- Ag<sub>2</sub>Cr<sub>2</sub>O<sub>7</sub>(010) (P-1), terminated by half a layer of O over O: r2SCAN theoretical surface band gap 1.46 eV
- E-type Gd<sub>2</sub>O<sub>7</sub>Si<sub>2</sub>(100) (Pnma), terminated by Si over 2 O: r2SCAN theoretical surface band gap 4.96 eV
- F<sub>3</sub>MgNa(100) (Pnma), terminated by 2 F over Na: r2SCAN theoretical surface band gap 6.91 eV
- BaCuO2 (Cmcm), (001) surface, ending in BaCuO2 over BaCuO2, pattern: 1 of 2 that end so: r2SCAN theoretical surface band gap 0.68 eV
- I<sub>4</sub>InNa(001) (P2<sub>1</sub>/c), terminated by I over I and Na: r2SCAN+rVV10 theoretical surface band gap 2.71 eV
- AgHg2AlS4 (I-42m), (001) surface, ending in half a plane of Hg over 2 S: r2SCAN theoretical surface band gap 0.87 eV
- CdSe<sub>2</sub>Zn(001) (P-4m2), terminated by half a layer of Cd over Se: r2SCAN+rVV10 theoretical surface band gap 1.30 eV
- FeAl2O4 (I41/amd), (001) surface, ending in half a plane of Fe over 2 O: r2SCAN+U theoretical surface band gap 1.91 eV
- tetragonal AgO<sub>3</sub>Ta(201), terminated by half a layer of AgO over O: r2SCAN theoretical surface band gap 1.94 eV
- triclinic MoO<sub>4</sub>Zn(01-1), terminated by O over 2 O: r2SCAN theoretical surface band gap 3.90 eV
- M-fergusonite NbO<sub>4</sub>Tb(010), terminated by 2 O over Tb: r2SCAN (remark: 4f levels left out) theoretical surface band gap 4.16 eV
- CaMn<sub>2</sub>O<sub>8</sub>Sr<sub>3</sub>(110) (P4mm), terminated by half a layer of O over Sr<sub>3</sub>CaMn<sub>2</sub>O<sub>4</sub>: r2SCAN+U theoretical surface band gap 0.81 eV
- MnPSe3 (R-3), (0001) surface, ending in 3 Se over P: r2SCAN+rVV10 theoretical surface band gap 1.58 eV
- LaMg2ZnP3 (P63/mmc), (10-12) surface, ending in half a plane of P over Mg: r2SCAN theoretical surface band gap 0.60 eV
- Cs3NpO4(OH)2·3H2O (C2/c), (100) surface, ending in half a plane of CsO over H: r2SCAN theoretical surface band gap 1.93 eV
- MgO<sub>32</sub>Si<sub>16</sub>(001) (P2/m), terminated by 2 O over Si<sub>2</sub>O, Si<sub>2</sub>O and 2 O: r2SCAN theoretical surface band gap 1.78 eV
- As<sub>4</sub>Ga<sub>2</sub>MgSn(101) (I-42m), terminated by half a layer of Mg over As: r2SCAN+rVV10 theoretical surface band gap 0.35 eV
- Dy<sub>2</sub>O<sub>6</sub>S(310) (C2/c), terminated by O over 4 O: r2SCAN (remark: 4f levels left out) theoretical surface band gap 5.34 eV
- F<sub>2</sub>NbS<sub>2</sub>(2-12) (P-1), terminated by 2 F (out of SF<sub>2</sub>) over S (out of Nb<sub>2</sub>S<sub>2</sub>), SF<sub>2</sub>, Nb<sub>2</sub>S (out of Nb<sub>2</sub>S<sub>2</sub>), S (out of SF<sub>2</sub>) and SF<sub>2</sub>: r2SCAN+rVV10 theoretical surface band gap 1.77 eV
- IrO<sub>6</sub>Y<sub>2</sub>(011) (P2<sub>1</sub>/c), terminated by O over Y, O and O: r2SCAN theoretical surface band gap 0.49 eV
- La4Ga2O9 (P21/c), (011) surface, ending in O over O and 2 Ga: r2SCAN theoretical surface band gap 2.67 eV
- CuInSeS (Cc), (010) surface, ending in CuS over In: r2SCAN theoretical surface band gap 0.25 eV
- Ba2HfO4 (I4/mmm), (100) surface, ending in Ba2HfO4 over Ba2HfO4: r2SCAN theoretical surface band gap 3.15 eV
- CdMg<sub>2</sub>S<sub>4</sub>Zn(102) (I-42m), terminated by CdMg2S4Zn over CdMg2S4Zn: r2SCAN theoretical surface band gap 2.91 eV
- Ge<sub>8</sub>SSe<sub>7</sub>(001) (P-1), terminated by 4 Ge over 4 Se: r2SCAN+rVV10 theoretical surface band gap 1.07 eV
- AlK<sub>6</sub>Na<sub>3</sub>Sb<sub>4</sub>(10-10) (P6<sub>3</sub>/mmc), terminated by 2 Sb over 2 K: r2SCAN+rVV10 theoretical surface band gap 0.10 eV
- GeIrV(110) (F-43m), terminated by GeIrV over GeIrV: r2SCAN theoretical surface band gap 0.00 eV
- Be5Te3Se2 (I-4m2), (1110) surface, ending in Be5Te3Se2 over Be5Te3Se2: r2SCAN theoretical surface band gap 2.06 eV
- P<sub>5</sub>Tl(010) (Pmc2<sub>1</sub>), terminated by Tl over P: r2SCAN theoretical surface band gap 1.40 eV
- Na<sub>2</sub>O<sub>5</sub>Te<sub>2</sub>(100) (C2/c), terminated by O over NaO: r2SCAN theoretical surface band gap 3.10 eV
- C<sub>8</sub>H<sub>8</sub>Br<sub>2</sub>CoN<sub>2</sub>S<sub>2</sub>(010) (C2/c), terminated by 2 Br over 4 H: r2SCAN+rVV10 theoretical surface band gap 1.16 eV
- S<sub>4</sub>Y<sub>2</sub>Zn(110) (Pnma), terminated by 2 S over ZnS<sub>2</sub>: r2SCAN theoretical surface band gap 2.39 eV